DFT results

formula; symmetry; theory; remark; mean electron mass [m_e]
Rb₂LaBiSe₄; P2/m, monoclinic; r2SCAN+D3(BJ)-ATM; doubtful; 0.35
Ra₂ZnWO₆; Fm-3m, cubic; LDA; -; 1.32